Task: estimate the r²SCAN+rVV10 result for Rb2SiS3 (C2/m, No. 12).
Answer: occupation n_4p per Rb atom 6.0, occupied Rb 4p band center relative to the valence band maximum -9.96 eV, occupation n_3p per Si atom 2.2, occupation n_3p per S atom 4.9 and occupied S 3p band center relative to the valence band maximum -1.66 eV

Task: estimate the r²SCAN result for RbBa2(N3)5 (P2/c, No. 13).
Answer: occupation n_4p per Rb atom 6.0, occupied Rb 4p band center relative to the valence band maximum -9.75 eV, occupation n_5p per Ba atom 6.0, occupied Ba 5p band center relative to the valence band maximum -11.31 eV, occupation n_2p per N atom 3.3 and occupied N 2p band center relative to the valence band maximum -4.13 eV

Task: estimate the r²SCAN result for NiPd2Te2 (Ibam, No. 72).
Answer: occupation n_5p per Te atom 4.1 and band center ε_5p − EF of occupied Te states -4.57 eV

Task: estimate the r²SCAN result for ZrCu2Ga2 (I4/mmm, No. 139).
Answer: occupation n_4d per Zr atom 3.0, band center ε_4d − EF of occupied Zr states -1.82 eV, occupation n_3d per Cu atom 9.7, band center ε_3d − EF of occupied Cu states -3.34 eV, occupation n_4s per Ga atom 1.1 and band center ε_4s − EF of occupied Ga states -7.18 eV

Q: What does r²SCAN give for PrNiGe (Pnma, No. 62)?
A: The occupation n_5d per Pr atom is 2.3, the band center ε_5d − EF of occupied Pr states is -2.33 eV, the occupation n_3d per Ni atom is 8.8, the band center ε_3d − EF of occupied Ni states is -1.62 eV, the occupation n_4s per Ge atom is 1.4 and the band center ε_4s − EF of occupied Ge states is -8.55 eV.

Task: estimate the r²SCAN result for Y2Sc3S7 (C2/m, No. 12).
Answer: occupation n_4d per Y atom 1.8, occupation n_3d per Sc atom 1.7, occupation n_3p per S atom 4.8 and band center ε_3p − EF of occupied S states -4.39 eV

Task: estimate the r²SCAN result for LaOsSi3 (I4mm).
Answer: occupation n_5d per La atom 2.3, band center ε_5d − EF of occupied La states -3.07 eV, occupation n_4f per La atom 0.2, band center ε_4f − EF of occupied La states -1.88 eV, occupation n_5d per Os atom 7.3 and band center ε_5d − EF of occupied Os states -2.83 eV

Q: What does r²SCAN give for Mg10Ir19B16 (I-43m, No. 217)?
A: The occupation n_5d per Ir atom is 8.0, the band center ε_5d − EF of occupied Ir states is -3.78 eV, the occupation n_2p per B atom is 2.7 and the band center ε_2p − EF of occupied B states is -4.91 eV.

Task: estimate the r²SCAN+U+rVV10 result for K2TlCrI6 (R-3, No. 148).
Answer: occupation n_3p per K atom 6.0, occupied K 3p band center relative to the valence band maximum -13.25 eV, occupation n_6s per Tl atom 1.9, occupied Tl 6s band center relative to the valence band maximum -4.13 eV, occupation n_6p per Tl atom 1.1 and occupation n_3d per Cr atom 4.7

Task: estimate the r²SCAN+U result for Cr7(PO4)6 (P-1, No. 2).
Answer: occupation n_3d per Cr atom 4.2, occupied Cr 3d band center relative to the valence band maximum -3.62 eV, occupation n_3p per P atom 1.0, occupied P 3p band center relative to the valence band maximum -8.23 eV, occupation n_2p per O atom 5.0 and occupied O 2p band center relative to the valence band maximum -6.04 eV

Q: What does r²SCAN+rVV10 give for C16H13N3O4S2 (P-1)?
A: The occupation n_2p per C atom is 2.8, the occupied C 2p band center relative to the valence band maximum is -4.43 eV, the occupation n_1s per H atom is 0.7, the occupied H 1s band center relative to the valence band maximum is -5.00 eV, the occupation n_2p per O atom is 4.8 and the occupied O 2p band center relative to the valence band maximum is -3.10 eV.

Q: What does r²SCAN+rVV10 give for Tl3Ag2PaSe6 (C2/m)?
A: The occupation n_5f per Pa atom is 1.7, the band center ε_5f − EF of occupied Pa states is -1.23 eV, the occupation n_4p per Se atom is 4.4 and the band center ε_4p − EF of occupied Se states is -2.43 eV.

Task: estimate the r²SCAN result for K2U2MoO10 (P2_1/c, No. 14).
Answer: occupation n_4d per Mo atom 3.4, occupied Mo 4d band center relative to the valence band maximum -4.66 eV, occupation n_2p per O atom 4.6 and occupied O 2p band center relative to the valence band maximum -2.62 eV

Task: estimate the r²SCAN result for Sc3AlO (Cmcm, No. 63).
Answer: occupation n_3d per Sc atom 1.8, band center ε_3d − EF of occupied Sc states -1.68 eV, occupation n_3p per Al atom 2.7, band center ε_3p − EF of occupied Al states -1.87 eV, occupation n_2p per O atom 5.0 and band center ε_2p − EF of occupied O states -6.44 eV

Task: estimate the r²SCAN result for CaLa3C (P2_1/c, No. 14).
Answer: occupation n_5d per La atom 2.2, band center ε_5d − EF of occupied La states -1.31 eV, occupation n_4f per La atom 0.1, band center ε_4f − EF of occupied La states -1.26 eV, occupation n_2p per C atom 3.1 and band center ε_2p − EF of occupied C states -1.85 eV

Task: estimate the r²SCAN result for ScNiRhZn (F-43m, No. 216).
Answer: occupation n_3d per Sc atom 2.0, band center ε_3d − EF of occupied Sc states -2.77 eV, occupation n_3d per Ni atom 8.9, band center ε_3d − EF of occupied Ni states -2.11 eV, occupation n_4d per Rh atom 8.6 and band center ε_4d − EF of occupied Rh states -2.85 eV

Q: What does r²SCAN give for MnAuAl2 (P4/mmm)?
A: The occupation n_3d per Mn atom is 5.8, the band center ε_3d − EF of occupied Mn states is -2.58 eV, the occupation n_5d per Au atom is 9.6, the band center ε_5d − EF of occupied Au states is -5.92 eV, the occupation n_3p per Al atom is 2.4 and the band center ε_3p − EF of occupied Al states is -4.35 eV.

Q: What does r²SCAN+U give for Mn3Cr4CmO12 (Im-3, No. 204)?
A: The occupation n_3d per Mn atom is 4.9, the occupied Mn 3d band center relative to the valence band maximum is -4.29 eV, the occupation n_3d per Cr atom is 4.1, the occupied Cr 3d band center relative to the valence band maximum is -2.72 eV, the occupation number n_6d per Cm atom is 1.1 and the occupied Cm 6d band center relative to the VBM is -4.28 eV.

Q: What does r²SCAN give for PtSc6Se3S2 (C2/m, No. 12)?
A: The occupation n_3p per S atom is 4.8 and the band center ε_3p − EF of occupied S states is -5.56 eV.

Task: estimate the r²SCAN+rVV10 result for Ba2CuAs3 (Fmmm).
Answer: occupation n_4p per As atom 4.2 and band center ε_4p − EF of occupied As states -2.56 eV

Task: estimate the r²SCAN result for Ag2Ga3Al6 (R-3m, No. 166).
Answer: occupation n_3p per Al atom 2.1 and band center ε_3p − EF of occupied Al states -4.49 eV

Task: estimate the r²SCAN result for Ba3Pt4In4 (Immm).
Answer: occupation n_5p per Ba atom 5.9, band center ε_5p − EF of occupied Ba states -13.48 eV, occupation n_5d per Pt atom 9.3, band center ε_5d − EF of occupied Pt states -2.79 eV, occupation n_5s per In atom 1.3 and band center ε_5s − EF of occupied In states -5.53 eV

Q: What does r²SCAN give for Ca6Pd2AuN (P2_1/c, No. 14)?
A: The occupation n_4d per Pd atom is 9.7, the band center ε_4d − EF of occupied Pd states is -2.72 eV, the occupation n_5d per Au atom is 9.9, the band center ε_5d − EF of occupied Au states is -4.77 eV, the occupation n_2p per N atom is 4.9 and the band center ε_2p − EF of occupied N states is -2.39 eV.

Q: What does r²SCAN+rVV10 give for BiCu2Te2 (P6_3/mmc, No. 194)?
A: The occupation n_6s per Bi atom is 1.9, the band center ε_6s − EF of occupied Bi states is -11.13 eV, the occupation n_6p per Bi atom is 3.1, the band center ε_6p − EF of occupied Bi states is -3.91 eV, the occupation n_3d per Cu atom is 9.7 and the band center ε_3d − EF of occupied Cu states is -3.26 eV.

Task: estimate the r²SCAN+rVV10 result for CsK2Cu3P2 (R-3m, No. 166).
Answer: occupation n_3p per P atom 4.5 and occupied P 3p band center relative to the valence band maximum -2.11 eV

Q: What does r²SCAN give for TlSc(CO3)2 (C2/c, No. 15)?
A: The occupation n_2p per C atom is 1.4, the occupied C 2p band center relative to the valence band maximum is -6.10 eV, the occupation n_2p per O atom is 4.8 and the occupied O 2p band center relative to the valence band maximum is -3.23 eV.

Task: estimate the r²SCAN result for Tb4FeGa6Ge6 (Im-3m, No. 229).
Answer: occupation n_4p per Ga atom 1.9, band center ε_4p − EF of occupied Ga states -4.15 eV, occupation n_4s per Ge atom 1.4, band center ε_4s − EF of occupied Ge states -8.69 eV, occupation n_4p per Ge atom 2.7 and band center ε_4p − EF of occupied Ge states -3.45 eV

Task: estimate the r²SCAN result for LuFeC2 (Amm2, No. 38).
Answer: occupation n_5d per Lu atom 2.1, band center ε_5d − EF of occupied Lu states -4.33 eV, occupation n_4f per Lu atom 14, band center ε_4f − EF of occupied Lu states -4.88 eV, occupation n_3d per Fe atom 6.7 and band center ε_3d − EF of occupied Fe states -2.73 eV

Task: estimate the r²SCAN result for CeZnSbO (P4/nmm).
Answer: occupation n_5s per Sb atom 1.7, band center ε_5s − EF of occupied Sb states -9.87 eV, occupation n_5p per Sb atom 4.3, band center ε_5p − EF of occupied Sb states -3.05 eV, occupation n_2p per O atom 4.7 and band center ε_2p − EF of occupied O states -4.84 eV

Q: What does r²SCAN+rVV10 give for SrGa2Te4 (I422, No. 97)?
A: The occupation n_4s per Ga atom is 1.2, the occupied Ga 4s band center relative to the valence band maximum is -6.62 eV, the occupation n_4p per Ga atom is 1.9, the occupation n_5s per Te atom is 1.7, the occupied Te 5s band center relative to the valence band maximum is -10.52 eV and the occupation n_5p per Te atom is 4.5.

Q: What does r²SCAN give for BaPtZn3 (Imma, No. 74)?
A: The occupation n_5p per Ba atom is 6.0, the band center ε_5p − EF of occupied Ba states is -14.22 eV, the occupation n_5d per Pt atom is 9.4, the band center ε_5d − EF of occupied Pt states is -3.56 eV, the occupation n_3d per Zn atom is 10 and the band center ε_3d − EF of occupied Zn states is -7.44 eV.

Q: What does r²SCAN give for WFeP (P2_1/m, No. 11)?
A: The occupation n_5d per W atom is 5.2, the band center ε_5d − EF of occupied W states is -3.52 eV, the occupation n_3d per Fe atom is 7.0, the band center ε_3d − EF of occupied Fe states is -2.17 eV, the occupation n_3p per P atom is 3.5 and the band center ε_3p − EF of occupied P states is -6.15 eV.